a-In–Ga–Zn–O with cation ratio In:Ga:Zn = 2:3:1, In atom (with a share of the trapped electrons; neighbours O at 2.05, 2.13 and 2.18 Å; nearest metal Ga at 2.58 Å; 2.48 Å from the defect) at an O vacancy holding one H (charge -1; as H on metal; the missing O was bonded to 3 In; nearest metals In at 1.8 Å, In at 2.3 Å, In at 2.5 Å, Zn at 2.9 Å and Ga at 3.0 Å) / LAK ΔSCF on r2SCAN geometries (remark: not checked against measurements; a learned potential made the glass; metals trap two of the electrons, and in HSE06 such forms are almost never as stable as charge +1; without the cell's charged background, about 0.2 eV higher per unit of positive charge) / EB(In 3d) − ⟨EB(In 3d, defect-free film)⟩ -0.53 eV
reactant complex of the gas-phase ligand exchange IrF6 + Al(N(CH3)2)3 → Ir(N(CH3)2)F5 + Al(N(CH3)2)2F, spin quartet / ωB97X-D3(BJ) (remark: spin-contaminated) / aluminum–fluorine distance for the bond that the reaction forms 1.85 Å / Mayer bond order for the aluminum–fluorine bond established in the course of the reaction 0.62
Br-Ge(100) surface (2×1, 1 Br on each dimer atom), etch step (*Ge)2(*GeBr)GeBr + HF(g) → (*Ge)2GeBrF + *GeHBr (HF breaking the Ge-Ge dimer bond), cell area 1.28 nm² / r2SCAN+rVV10 (remark: not checked against measurements) / binding energy of the reactant to the surface (negative if bound) -0.31 eV / product energy minus the sum of the isolated reactant energies 0.48 eV / reaction energy from separated reactants to product at the most favorable site found 0.41 eV
reaction Al(N(CH3)2)3* → Al(N(CH3)2)2* + N(CH3)2* on Al/Ni-terminated NiAl(110) precovered with 3.0 (Cp) per nm², supercell area of 1.64 nm² / harmonic transition-state theory on rev-vdW-DF2 (remark: this method missed its lab check on clean surfaces' barriers; the layer rearranges into a higher form than its reference, and a lower one may exist; may be too fast, as any rise to the separated fragments isn't counted) / log10 k_fwd (s⁻¹) at 200 °C -2.7 / log10 k_fwd (s⁻¹) at 300 °C -0.5 / log10 k_fwd (s⁻¹) at 400 °C 1.0 / log10 of the reactive sticking probability at 300 °C, assuming no blocking by the layer -11.1
HfO₂ in the tetragonal P42/nmc phase with 6.25% strontium and 6.25% tungsten substitution on the cation sublattice, zero stress, one Hf₂₈Sr₂W₂O₆₄ special quasirandom structure (SQS) / r2SCAN+rVV10 (remark: not checked against measurements; the tetragonal cell is distorted, and is tetragonal only on average) / calculated energy gap (counting any defect levels) 3.10 eV
bare (0001) surface of α-Al₂O₃, N atom (bonded to H and 2 C, and to Al of the surface) of intact adsorbed HNEt2, adsorption density 0.73 nm⁻² / HSE06 ΔSCF on r2SCAN+rVV10 geometries / N 1s BE (vs. E_vac of the adsorbate-free surface, one-point calibration to experiment) 405.89 eV
non-crystalline In-Zn oxide of metal composition In:Zn = 2:1, In atom (bonded to 6 O; 3.60 Å from the defect) at interstitial H (charge -1; as H on metal; nearest metals In at 1.9 Å, In at 1.9 Å, In at 2.5 Å, In at 3.1 Å and In at 3.4 Å) / LAK on r2SCAN geometries (remark: such values missed their lab check, which had only other elements; a learned potential made the glass; the structure isn't a minimum in HSE06; usually not the lowest form at this charge; includes a lasting rearrangement of the glass; the sign means little, as η is near 1) / ¹¹⁵In quadrupolar coupling constant C_Q -157 MHz
a-In–Ga–Zn–O with cation ratio In:Ga:Zn = 1:3:6, Zn atom (bonded to 4 O; 3.75 Å from the defect) at an O vacancy (charge 0; the missing O was bonded to 2 Ga and 2 Zn; nearest metals Ga at 1.5 Å, Zn at 1.6 Å, Zn at 2.3 Å, Ga at 2.7 Å and Ga at 3.5 Å) / DFT-r2SCAN (remark: such values missed their lab check; a learned potential made the glass; the sign means little, as η is near 1) / ⁶⁷Zn NMR quadrupolar coupling parameter C_Q 20.3 MHz / quadrupolar asymmetry parameter ηQ 0.94
near-interfacial In_i defect in an a-HfO₂/a-InGaZn₄O₇ stack, 1.6 Å into the amorphous InGaZn4O7 from interface 1, bonded to 5 O at charge +3 / DFT-HSE06 (remark: one site in one model; shallow levels aren't counted; includes a wider rearrangement of the stack) / charge state stable throughout the band gap of amorphous InGaZn₄O₇ 3 e
(1̄11) facet of monoclinic HfO₂ hydroxylated to 2.3 terminal and 2.3 bridging OH sites per nm², band of the bend of OH bonded to two Hf (the higher in wavenumber of 2 such; one mode per cell) at the reacting site after the step O-H* + ZrCl4 → O-ZrCl3* + HCl, 1.3 nm² surface cell / r2SCAN+rVV10 (remark: such values missed their lab check in r2SCAN+rVV10; the product may have lower forms) / ν̃_harm 1088 cm-1 / harmonic band position after H → D exchange 788 cm-1
non-crystalline In-Zn oxide of metal composition In:Zn = 1:2, O atom (bonded to 2 In and 2 Zn; 3.83 Å from the defect) at interstitial H (charge -1; as a hydroxyl; nearest metals Zn at 2.7 Å, In at 2.7 Å, Zn at 2.8 Å, Zn at 3.1 Å and Zn at 3.1 Å) / LAK on r2SCAN geometries (remark: such values missed their lab check; a learned potential made the glass; it may ionize in a larger cell; metals trap two of the electrons, and in HSE06 such forms are almost never as stable as charge +1; includes a lasting rearrangement of the glass) / C_Q(¹⁷O) 2.77 MHz
glassy Hf₂Si₂O₅N₂, reaction Si-O + HCl → Si-Cl + H-O of one molecule with one Si-O bond, one typical site, d(Si–O) = 1.7 Å, attacked Si bound to 3 O + 1 N, leaving O to 2 Si + 1 Hf, ∠(attacked–leaving–neighbor) = 121°, 127° / PBE0-D3(BJ) on r2SCAN+rVV10 geometries (remark: a learned potential made the glass) / calculated E_LUMO − E_HOMO at Γ for the starting cell without the molecule 4.96 eV